First-principles data

Q: What does r2SCAN give for thiospinel Rh₂CuS₄?
A: The elastic shear modulus is 36.3 GPa, the Young's modulus E is 98.9 GPa, the Poisson ratio is 0.36, the ρ is 5.61 g/cc, the modulus of hydrostatic compression is 120 GPa and the universal anisotropy index A^U is 0.15.
As measured, it has a density of 5.48 g/cm³ (cuprorhodisite).

Q: What does r2SCAN+rVV10 give for monoclinic potassium hexaiodotechnetate(IV) (K₂TcI₆) [P2₁/c]?
A: The ΔH_f is -0.90 eV/atom.

Q: What does r2SCAN+rVV10 give for monoclinic lithium strontium plutonium selenide LiSrPuSe₃ [P2₁/m]?
A: The site-resolved magnetic moment (Pu) is 4.81 Bohr magnetons.

Q: What does r2SCAN give for cubic YAg₄Al intermetallic [F4̄3m]?
A: The bulk modulus is 96 GPa.

Task: estimate the r2SCAN+rVV10 result for AcI2Br [Cmcm].
Answer: Ac–Br nearest-neighbor distance 3.06 Å and Ac–I nearest-neighbor distance 3.40 Å

Q: What does r2SCAN give for monoclinic lithium vanadium selenide LiV₂Se₄ [C2/m]?
A: The free-carrier plasma frequency is 1.35 eV, the rms electron group velocity at E_F is 1.90 ×10⁵ m/s, the figure of merit ρ_0λ is 55.7 ×10⁻¹⁶ Ω m², the min. plasma freq. is 0.57 eV, the ω_p,max is 1.74 eV and the figure of merit ρλ along the optimal transport axis is 35.0 ×10⁻¹⁶ Ω m².

Q: What does r2SCAN give for Ti5Rh4In [P4/mmm] (remark: metallic, and in good metals electrons carry most of the heat)?
A: The B/G ratio is 2.54, the speed of sound (longitudinal) is 5.48 km s⁻¹, the shear wave velocity is 2.78 km s⁻¹, the average speed of sound is 3.12 km s⁻¹, the Θ_D is 371 K and the lower limit of lattice thermal conductivity is 0.98 W/mK.

Task: estimate the r2SCAN+rVV10 shifted to the HSE06 gap result for Be2(BO3)(OH)·H2O [P1].
Answer: static index of refraction (electronic only) 1.53, electronic dielectric constant 2.35, RI at 589 nm 1.54, zero-frequency electronic birefringence Δn(0) 0.088, birefringence (λ = 589 nm) 0.091 and Abbe coefficient 92
As measured, Be2(BO3)(OH)(H2O) (berborite) has a refractive index of 1.58 (at 589 nm).

Q: What does r2SCAN+rVV10 shifted to the HSE06 gap give for monoclinic C₈H₁₆N₂O₂S₂ [P2₁/c]?
A: The RI at 589 nm (vibration direction 4° from a) is 1.69, the refractive index n along [010] at λ = 589 nm is 1.70 and the RI at 589 nm (close to the ab-plane normal) is 1.92.

Q: What does r2SCAN give for orthorhombic AgSn₅ intermetallic [Cmmm]?
A: The 4d-projected electron count per Ag site in the occupied bands is 9.8, the band center ε_4d − E_F of occupied Ag states is -4.90 eV, the 5s-projected electron count per Sn site in the occupied bands is 1.7, the band center ε_5s − E_F of occupied Sn states is -6.66 eV, the 5p-projected electron count per Sn site in the occupied bands is 2.4 and the band center ε_5p − E_F of occupied Sn states is -3.36 eV.

Task: estimate the r2SCAN+U result for monoclinic sodium nickel cobalt fluoride Na₂NiCoF₆ [P2₁/c].
Answer: site-resolved magnetic moment (Ni) -1.74 Bohr magnetons and site-resolved magnetic moment (Co) 2.63 Bohr magnetons

Task: estimate the r2SCAN+U result for triclinic Cu₉O₂₀P₄H₂ [P1̄].
Answer: average net Bader charge per Cu atom 1.28 e, average net Bader charge per H atom 0.63 e, average net Bader charge per P atom 3.87 e and average net Bader charge per O atom -1.41 e

Q: What does r2SCAN+rVV10 give for tetragonal CuCs₂ICl₆ [I4/mmm]?
A: The theoretical lowest direct bandgap is 0.41 eV and the theoretical SOC-corrected band gap is 0.20 eV.

Task: estimate the r2SCAN result for tetragonal lanthanum nickel gallium antimonide La₂Ni₄GaSb₃ [P4̄m2].
Answer: average net Bader charge per La atom 1.52 e, average net Bader charge per Ni atom -0.44 e, average net Bader charge per Ga atom -0.02 e and average net Bader charge per Sb atom -0.42 e

Task: estimate the r2SCAN result for Pd9Ga2Bi [P4/mmm].
Answer: L* 85, CIELAB a* 0.00, b* coordinate in CIELAB colour space 1 and CIE 1976 a,b chroma 1

Q: What does r2SCAN give for Mg3In [Pmmm]?
A: The maximum ρλ over the transport axes is 11.3 ×10⁻¹⁶ Ω m².

Q: What does r2SCAN+U+rVV10 give for Rb3Mn2I2Br5 [I4/mmm]?
A: The average spin moment per Mn atom including induced moments is 5 Bohr magnetons.

Q: What does r2SCAN give for monoclinic titanium ruthenium sulfide Ti₄RuS₈ [C2/m]?
A: The Ru-site V_zz is 3.29 ×10²¹ V/m², the quadrupole asymmetry parameter for ruthenium is 0.46, the Ru quadrupolar coupling constant C_Q (absolute value) is 36.6 MHz and the position of the highest-frequency peak in the ruthenium NQR spectrum is 10.6 MHz.

Task: estimate the r2SCAN+rVV10 result for tetragonal protactinium diantimonide (PaSb₂) [P4/nmm].
Answer: magnetization M 0.00 μB per atom

Task: estimate the r2SCAN result for rhombohedral SrSc₂Pt₉ intermetallic [R3̄m].
Answer: Sc quadrupolar coupling constant C_Q (absolute value) 1.27 MHz and position of the highest-frequency peak in the scandium NQR spectrum 0.273 MHz

Task: estimate the r2SCAN+rVV10 result for monoclinic Au₂Cs₆ClF₃ [C2/m].
Answer: 5p-projected electron count per Cs site in the occupied bands 5.9, band center ε_5p − E_VBM of occupied Cs states -9.09 eV, 5d-projected electron count per Au site in the occupied bands 9.9, band center ε_5d − E_VBM of occupied Au states -2.68 eV, 3p-projected electron count per Cl site in the occupied bands 5.8 and band center ε_3p − E_VBM of occupied Cl states -3.59 eV

Task: estimate the r2SCAN result for orthorhombic Sr₂CaPt intermetallic [Pnma].
Answer: average net Bader charge per Sr atom 1.08 e, average net Bader charge per Ca atom 0.68 e and average net Bader charge per Pt atom -2.84 e

Task: estimate the r2SCAN result for monoclinic Tc₂Sr₂Si₂C [C2/m].
Answer: L* 72, CIELAB a* -1, b* coordinate in CIELAB colour space 4 and CIE 1976 a,b chroma 4

Q: What does r2SCAN give for tetragonal scandium niobium ruthenium boride Sc₂NbRu₅B₂ [P4/mbm]?
A: The Nb quadrupolar coupling constant C_Q (absolute value) is 33.4 MHz, the position of the highest-frequency peak in the niobium NQR spectrum is 5.57 MHz, the B-site V_zz is 0.05 ×10²¹ V/m², the quadrupole asymmetry parameter for boron is 0.79, the B quadrupolar coupling constant C_Q (absolute value) is 0.048 MHz and the position of the highest-frequency peak in the boron NQR spectrum is 0.026 MHz.

Task: estimate the r2SCAN result for Sc3Ru4Sb [R-3m].
Answer: elastic shear modulus 74.8 GPa, Young's modulus E 196 GPa, Poisson ratio 0.31, ρ 8.46 g/cc, modulus of hydrostatic compression 170 GPa and universal anisotropy index A^U 0.20

Q: What does r2SCAN+rVV10 give for tetragonal calcium lanthanum bismuth nitride Ca₂LaBiN [P4/mmm]?
A: The bulk modulus is 66 GPa.

Task: estimate the r2SCAN result for tetragonal CeNi₂Sn₂ intermetallic [I4/mmm].
Answer: Fermi-level DOS including spin-orbit effects 0.80 per eV per atom

Task: estimate the r2SCAN result for orthorhombic YCu₅Ga₂ intermetallic [Immm].
Answer: volume-normalised absorption cross-section of a small spherical particle in water over 400–700 nm 28 μm²/μm³ and volume-normalised absorption cross-section of a small spherical particle in water over 700–1350 nm 2.7 μm²/μm³

Task: estimate the r2SCAN result for monoclinic magnesium vanadium nickel antimonide Mg₂VNi₃Sb₃ [Cc].
Answer: 5p-projected electron count per Sb site in the occupied bands 4.1 and band center ε_5p − E_VBM of occupied Sb states -3.75 eV

Task: estimate the r2SCAN result for tetragonal ScMgCu₄Sn₂ intermetallic [P4/mmm].
Answer: free-carrier plasma frequency 4.70 eV, rms electron group velocity at E_F 7.26 ×10⁵ m/s, figure of merit ρ_0λ 17.1 ×10⁻¹⁶ Ω m², min. plasma freq. 4.65 eV, ω_p,max 4.81 eV and figure of merit ρλ along the optimal transport axis 15.2 ×10⁻¹⁶ Ω m²

Task: estimate the r2SCAN+rVV10 result for tetragonal ruthenium bismuth iodide RuBi₄I₂ [I4/m].
Answer: m_h* along c 1.2 m_e

Task: estimate the r2SCAN+rVV10 result for rhombohedral C₁₅H₂₁Br₃ [R3].
Answer: C–H nearest-neighbor distance 1.08 Å, NN C–C separation 1.40 Å and C–Br nearest-neighbor distance 2.01 Å